Calculated properties

formula, symmetry, system, functional, remark, result, experimental value
trigonal In3GaTe2Se2, "P3m1, trigonal", "point defect Sb_Se (next to 3 Ga), 1/8 substitution", PBE+D3(BJ), -, a-axis lattice constant 4.141 angstrom; unit-cell edge length c 16.90 angstrom; average bond length at the dopant site (3 nearest neighbors) 2.667 angstrom; lattice volume change on a per-atom basis 0.529 %, -
trigonal HfSTe, "P3m1, trigonal", "two-dimensional crystal, 2L", rev-vdW-DF2, doubtful: the differences between the cells may be largely numerical noise or rounding, DOS within ~0.2 eV of EF 0.162 states/eV per atom, -
AuAg3, -, "film with its surfaces parallel to the (111) planes, film thickness ~10 Å", PBE, doubtful, DOS within ~0.2 eV of EF 0.235 states/eV per atom, -
rhombohedral PtHg2GaPb2 (11-20), "R-3m, rhombohedral", film 7.1 angstroms in thickness, SevenNet-0 (machine-learned potential), -, surface formation energy 0.36 J/m2, -
trigonal In2AlAs2Sb, "P3m1, trigonal", "neutral point defect V_Sb, supercell size: 24 atoms, reference: pure elements", SevenNet-0+D3(BJ) (machine-learned potential), -, energy of formation 1.00 eV, -
romarchite (SnO), -, "two-dimensional crystal, layer count 1", LDA, -, E_vac − E_CBM 2.71 eV, "SnO (P4/nmm): electron affinity 3.8 eV (printed film about 4 nm thick, UPS)"
tetragonal RhCuAl2, "P4/mmm, tetragonal", "neutral point defect Rh_Cu, supercell size: 32 atoms, reference: pure elements", rSCAN, doubtful: it includes the strain energy of another functional's geometry, energy of formation -1.82 eV, -
CoNiSi4, R-3m, "(11-20) surface, 3.8 Å film", MACE-MPA-0 (machine-learned potential), -, surface formation energy 1.46 J/m2, -